A neutral Si-site vacancy (6-fold site) in HfGe3Si2N8 [R3m] (28-atom supercell, referenced to the pure elements) was studied in PET-OMat-S (machine-learned potential), where its ΔE_f equals 8.8 eV.
A neutral As-site vacancy in Y6As2PS3 [P-1] (36-atom supercell, referenced to the pure elements) was studied in DFT-HSE06 (remark: doubtful: it includes the strain energy of another functional's geometry), where its ΔE_f equals 3.9 eV.
A neutral Se-on-S antisite defect (site 1 of 2) in Zn7S4Se3 [R3] (28-atom supercell, referenced to the pure elements) was studied in DFT-r2SCAN, where its ΔE_f equals 0.3 eV.
Within PET-OMat-S (machine-learned potential), a neutral Y-site vacancy in Y2GaSi2 [P4/mbm] (30-atom supercell, referenced to the pure elements) is found to have a ΔE_f of 3.4 eV.
Within MACE-MPA-0 (machine-learned potential), neutral interstitial Si in Sn2Si4C5Ge [P2] (24-atom supercell, referenced to the pure elements) is found to have a ΔE_f of 2.9 eV.
Within SOGGA, a neutral Au-site vacancy (12-fold site) in Au3Al2 [R-3m] (supercell size: 35 atoms, chemical potential limit: Au-rich) (remark: doubtful: it includes the strain energy of another functional's geometry) is found to have a ΔE_f of 1.1 eV.
A neutral Mo-on-W antisite in NbWMo2 [Fm-3m] (32-atom cell, from the pure elements) was studied in BEEF-vdW (remark: doubtful: it includes the strain energy of another functional's geometry), where its ΔE_f equals 0.1 eV.
Within DFT-r2SCAN, a neutral Cr-on-Hf antisite defect in ordered Hf0.5Zr0.5Cr2 [F-43m] (24-atom supercell, referenced to the pure elements) is found to have a ΔE_f of 1.5 eV.
A neutral Ba-site vacancy in BaMnRhP2 [I-4m2] (25-atom supercell, referenced to the pure elements) was studied in DFT-r2SCAN (remark: doubtful: it includes the strain energy of another functional's geometry), where its ΔE_f equals 2.3 eV.
Within DFT-HSE06, a neutral O-site vacancy (site 1 of 3) in SrGa2O4 [Ama2] (42-atom supercell, referenced to the pure elements) is found to have a ΔE_f of 4.1 eV.
A neutral Sr vacancy in SrTiPt2Al [I-4m2] (25-atom cell, from the pure elements) was studied in DFT-HSE06 (remark: doubtful: it includes the strain energy of another functional's geometry), where its ΔE_f equals 3.2 eV.
Within DFT-PBEsol, a neutral Sr vacancy in Sr2MgPoO6 [C2/m] (30-atom cell, from the pure elements) is found to have a ΔE_f of 9.4 eV.
Within DFT-PBEsol, a neutral Sb vacancy (5-fold site) in LaIrRhSb2 [P4/nmm] (30-atom cell, from the pure elements) is found to have a ΔE_f of 4.1 eV.
Within DFT (LDA), a neutral Ti-on-Co antisite defect in TiCo2Al3 [P4/mmm] (24-atom supercell, referenced to the pure elements) (remark: doubtful: it includes the strain energy of another functional's geometry) is found to have a ΔE_f of 1.5 eV.
A neutral W-on-Au antisite in WPt6Au [P4/mmm] (32-atom cell, from the pure elements) was studied in DFT-PBEsol, where its ΔE_f equals -0.3 eV.
Within r2SCAN+D3(BJ), a neutral F-site vacancy (site 1 of 6) in Ag3SbF12 [P-1] (32-atom supercell, referenced to the pure elements) is found to have a ΔE_f of 1.6 eV.